Simulation summary

Formula & Symmetry & Functional & Remark & ΔEf [eV atom⁻¹] \\
\hline
tetragonal ZnCdSn2Sb4 & I-4 & PBEsol & - & 0.00 \\
Zn3Al2 & I4/mmm & LDA & doubtful: it includes the strain energy of another functional's geometry & 0.03 \\
monoclinic BiGaS3 & P2_1/m & MACE-MPA-0 (machine-learned potential) & - & -0.51 \\
orthorhombic Ca2Ag2Al & Immm & SevenNet-0 (machine-learned potential) & - & -0.33 \\